Computed values

LAK on r2SCAN geometries gives an O atom (bonded to 2 In and 2 Zn; 3.01 Å from the defect) at an O vacancy holding one H (charge -1; as H on metal; the missing O was bonded to 2 In and 1 Ga; nearest metals In at 1.6 Å, In at 2.0 Å, In at 2.9 Å, In at 3.5 Å and Ga at 3.5 Å) in InGaZnO₄ in a low-density amorphous state at 5.24 g/cm³ (remark: such values missed their lab check; a learned potential made the glass; metals trap two of the electrons, and in HSE06 such forms are almost never as stable as charge +1) a ¹⁷O quadrupolar coupling constant C_Q of 3.53 MHz.